Simulation summary

Task: estimate the DFT-HSE06 result for monoclinic Ti2Nb4Ni9 intermetallic [No. 12] (remark: doubtful: it includes the strain energy of another functional's geometry).
Answer: energy relative to the Cm order 4.251 meV/atom

Q: What does DFT (LDA) give for tetragonal Sc2OsNi intermetallic [No. 123]?
A: The calculated band gap is 0.00 eV.